## InAl3N4 (P3m1), on the lattice of InGa3N4
PET-MAD-S 1.6 (machine-learned potential) results
frequency of the lowest Γ-point optical mode (negative values denote imaginary frequencies): 103.0 1/cm

## rhombohedral ordered Ga0.5Al0.5Sb (No. 160)
DFT-PBEsol results
computed electronic band gap: 0.27 eV

## monoclinic CdMn5Se6 (No. 12)
MACE-MPA-0 (machine-learned potential) results
remark: not the ground state; without LO-TO splitting
highest-frequency Γ mode without LO–TO splitting: 180 1/cm

## tetragonal O6Pb2TaTi (No. 123)
MACE-MPA-0 (machine-learned potential) results
frequency of the lowest Γ-point optical mode (negative values denote imaginary frequencies): -36.24 1/cm

## trigonal NTiW (No. 156), -1.5% [0001] uniaxial strain
revPBE results
density of states within about 0.2 eV of the Fermi energy: 0.403 states/eV per atom
average band velocity magnitude at EF: 5.283 10⁵ m/s

## orthorhombic ordered Al2Sn0.5Si0.5O5 (No. 38)
HSE06@PBE results
computed electronic band gap: 5.53 eV

## rhombohedral ordered Ge0.2Si0.8 (No. 166)
MACE-MPA-0 (machine-learned potential) results
cell volume per atom: 20.9 Å³/atom

## orthorhombic BrNNb (No. 65)
DFT-PBE results
lattice constant a: 6.738 Å
length of lattice vector b: 9.755 Å
cell parameter along the c axis: 3.197 Å
density: 5.905 g/cm^3
average distance from each atom to its closest neighbor: 2.244 Å